Calculated properties

[SG4] ordered CaS0.5Te0.5 in P4/mmm: theoretical lowest direct band-gap energy E_dir = 1.550 eV
[DFT-HSE06] MnCs2Cl4Br2 in I4/mmm: formation energy per atom = -1.49 eV/atom
[GW (G0W0@HSE06)] magnesium metavanadate in C2/m, ε_[100] = -2.4%, uniaxial (remark: doubtful: a label or description may not fit the structure that was computed): theoretical electronic band gap = 5.37 eV
[DFT-r2SCAN] pseudowollastonite-type strontium metasilicate, +3.6% (001) biaxial strain: theoretical lowest direct band-gap energy E_dir = 5.134 eV